First-principles data

We ran r2SCAN meta-GGA on ZrCo4In [F-43m] and found that its formation energy per atom is -0.17 eV atom⁻¹.
When Cr2MnGe [No. 59] is calculated with r2SCAN meta-GGA, the formation energy per atom is -0.05 eV atom⁻¹.
When ZnGaPO [No. 4] is calculated with r2SCAN+rVV10, the formation energy per atom is -1.05 eV atom⁻¹.
We ran r2SCAN+rVV10 on AgSnTe3 [R3m] and found that its atomic volume is 28.0 A^3/atom.
We ran r2SCAN+U on MgMn2MoO6 [No. 148] and found that its largest local moment is 4.13 μB, its net magnetization is 0.00 T and its energy of the lowest non-ferromagnetic order relative to the ferromagnetic state is -16 meV per magnetic atom.
We ran r2SCAN meta-GGA on BaFeSn [No. 2] (remark: the magnetic order is undecided) and found that its largest local moment is 2.96 μB, its net magnetization is 0.35 T and its abs((N_↑ − N_↓)/(N_↑ + N_↓)) at E_F is 28 %.
We ran r2SCAN meta-GGA on LiFe2Ga4 [No. 139] and found that its transport spin polarization for the optimal current direction is 13 %, its maximal altermagnetic spin-splitting energy is 0.43 eV, its average altermagnetic spin splitting is 0.073 eV and its energy by which the lowest altermagnetic ordering is favored over its best non-AM competitor is 148.8 meV per magnetic atom.
We ran HSE06 hybrid DFT on trirutile-type Li2TiF6 and found that its computed smallest direct gap is 6.79 eV.